Simulation summary

solid Ga2(C5H10N)2(Me)4 (C5H10N has SMILES [NH-]C1CCCC1), molecular crystal, space group P21, hypothetical packing copied from the Al analogue by r²SCAN+rVV10//rev-vdW-DF2 (remark: the same calculation in rev-vdW-DF2 missed its lab check on differences between like compounds; melting and decomposition are ignored) -> log10 of the vapor pressure in Pa (25 °C) -3.2, log10 of the vapor pressure in Pa (75 °C) -0.2, log10 of the vapor pressure in Pa (125 °C) 2.1, log10 of the vapor pressure in Pa (175 °C) 3.8, sublimation temperature at a vapor pressure of 1 Torr 399 K
solid Ti(C5H4tBu)(C5H7N2)Cl2 (C5H7N2 has SMILES Cc1cc(C)[n-]n1), molecular solid, space group: P-1, formula units per primitive cell: 2 by r²SCAN+rVV10//rev-vdW-DF2 (remark: the same calculation in rev-vdW-DF2 missed its lab check on differences between like compounds; melting and decomposition are ignored) -> log10 of the vapor pressure in Pa (25 °C) -4.8, log10 of the vapor pressure in Pa (100 °C) -0.3, log10 of the vapor pressure in Pa (150 °C) 1.9, log10 of the vapor pressure in Pa (200 °C) 3.5, sublimation temperature at a vapor pressure of 1 Torr 431 K
solid Mg(tmeda)(hfac)2, molecular solid, space group: C2/c, formula units per primitive cell: 2 by PBE0-D4//rev-vdW-DF2 (remark: the same calculation in rev-vdW-DF2 missed its lab check on differences between like compounds; melting and decomposition are ignored; this method overstates metal-organics' vapor pressures, on average over tenfold) -> log10 of the vapor pressure in Pa (25 °C) 2.1, log10 of the vapor pressure in Pa (50 °C) 3.4, log10 of the vapor pressure in Pa (100 °C) 5.4, log10 of the vapor pressure in Pa (150 °C) 7.0, sublimation temperature at a vapor pressure of 1 Torr 298 K
solid Au(C9H18N2)(hmds) (C9H18N2 has SMILES CC(C)N1[C-]=[N+](C(C)C)CC1), molecular solid, space group: C2/c, formula units per primitive cell: 2 by rev-vdW-DF2 (remark: this method missed its lab check on differences between like compounds; melting and decomposition are ignored; this method overstates metal-organics' vapor pressures, on average over tenfold; this functional's sublimation energies depend on the pseudopotentials) -> log10 of the vapor pressure in Pa (25 °C) -6.1, log10 of the vapor pressure in Pa (125 °C) 0.2, log10 of the vapor pressure in Pa (175 °C) 2.3, log10 of the vapor pressure in Pa (225 °C) 4.0, sublimation temperature at a vapor pressure of 1 Torr 443 K
solid Cr(C7H5F3)(CO)3 (C7H5F3 has SMILES FC(F)(F)c1ccccc1), molecular solid, space group: P21/c, formula units per primitive cell: 4 by PBE0-D4//rev-vdW-DF2 (remark: the same calculation in rev-vdW-DF2 missed its lab check on differences between like compounds; melting and decomposition are ignored; this method overstates metal-organics' vapor pressures, on average over tenfold; a free molecule wasn't fully relaxed; a very soft mode may overstate the entropy and pressure) -> log10 of the vapor pressure in Pa (25 °C) 1.1, log10 of the vapor pressure in Pa (75 °C) 3.3, log10 of the vapor pressure in Pa (125 °C) 5.0, sublimation temperature at a vapor pressure of 1 Torr 320 K
solid Sn(tBu)2(OAc)2, molecular solid, space group: P21/c, formula units per primitive cell: 4 by r²SCAN-D4//rev-vdW-DF2 (remark: the same calculation in rev-vdW-DF2 missed its lab check on differences between like compounds; melting and decomposition are ignored; this method overstates metal-organics' vapor pressures, on average over tenfold) -> log10 of the vapor pressure in Pa (25 °C) 0.6, log10 of the vapor pressure in Pa (50 °C) 1.9, log10 of the vapor pressure in Pa (100 °C) 3.9, log10 of the vapor pressure in Pa (150 °C) 5.5, sublimation temperature at a vapor pressure of 1 Torr 328 K